r2SCAN+D3(BJ) gives CTe2 (#60) (remark: doubtful) an electron effective mass m* of 0.70 m_0.